Calculated properties

decomposition of NiCl$_{2}$* to NiCl* + Cl* over Al/Ni-terminated NiAl(110) in the presence of coadsorbed CH$_{3}$ (7.5 nm⁻²), surface cell area 0.94 nm² by harmonic transition-state theory on r2SCAN+rVV10//rev-vdW-DF2 (remark: the same calculation in rev-vdW-DF2 missed its lab check on clean surfaces' barriers; the layer rearranges into a lower form than its reference; an adsorbed state may be short-lived; the layer has a lower arrangement that the search missed; the saddle has no imaginary mode on a rigid slab; the layer rearranges into a higher form than its reference, and a lower one may exist; the barrier may be too low, as DFT didn't follow the whole path) => log10 of the reverse rate constant in s⁻¹ at 300 °C, per site at unit coverages -2.0
KTaO3 in Pm-3m, cubic perovskite structure, in tension along [110], other stresses relaxed by DFT-r2SCAN (remark: run without spin, though a magnetic state lies lower at the highest stress; past the first instability in r2SCAN) => E$_{strain}$ at tensile strain ε = 45% 1479.4 meV/atom